Formula  Symmetry  Case  Method  Remark  Result
CdZn₂S₃  Cc, No. 9  -  DFT-r2SCAN  signs depend on the cell's orientation  piezoelectric coefficient e31 -0.11 C m⁻²; piezoelectric coefficient e32 -0.11 C m⁻²; piezoelectric coefficient e33 0.25 C m⁻²; piezoelectric coefficient e35 0.01 C m⁻²
melilite-type Ba₂ZnGe₂OS₆  -  CB electrons  r2SCAN with spin–orbit coupling  -  peak τ-scaled power factor σS²/τ at 300 K under the constraint abs(S) ≥ 100 μV K⁻¹ 2.2 ×10¹⁰ W/(m K² s); peak τ-scaled power factor σS²/τ at 600 K under the constraint abs(S) ≥ 100 μV K⁻¹ 6.6 ×10¹⁰ W/(m K² s); peak τ-scaled power factor σS²/τ at 900 K under the constraint abs(S) ≥ 100 μV K⁻¹ 17 ×10¹⁰ W/(m K² s)
TaN  P-62m  electrons  HSE06 with spin–orbit coupling  -  Seebeck coefficient at 600 K and a carrier concentration of 1e+18 cm⁻³ -1 μV/K; Seebeck coefficient at 600 K and a carrier concentration of 1e+19 cm⁻³ -1 μV/K; Seebeck coefficient at 600 K and a carrier concentration of 1e+20 cm⁻³ -1 μV/K; Seebeck coefficient at 600 K and a carrier concentration of 1e+21 cm⁻³ -3 μV/K
NaSr₃TaO₆  R3̄c, No. 167  -  DFT-r2SCAN  -  highest LO frequency of the IR-active modes 644 cm-1
Cd₂GeSiAs₄  I4̄, No. 82  evaluated at temperature T = 300 K  r2SCAN+rVV10  -  Λ_median of heat-carrying phonons 210 nm; median group speed of heat-conducting phonon modes 2.2 km s⁻¹; median relaxation time of heat-carrying phonons 88 ps
SrZrSiO₅  C2/c, No. 15  CB electrons  r2SCAN with spin–orbit coupling  -  peak τ-scaled power factor σS²/τ at 300 K under the constraint abs(S) ≥ 100 μV K⁻¹ 5.4 ×10¹⁰ W/(m K² s)
Ga2GeS  I-42d  -  DFT-r2SCAN  -  avg. on-site spring constant k of Ga 136 N/m; avg. on-site spring constant k of Ge 193 N/m; avg. on-site spring constant k of S 115 N/m
Na₂BaSi₂O₆  P2₁, No. 4  CB electrons  HSE06 with spin–orbit coupling  -  Seebeck coefficient at 300 K and a carrier concentration of 1e+18 cm⁻³ -392 μV/K; Seebeck coefficient at 300 K and a carrier concentration of 1e+19 cm⁻³ -203 μV/K; Seebeck coefficient at 300 K and a carrier concentration of 1e+20 cm⁻³ -63 μV/K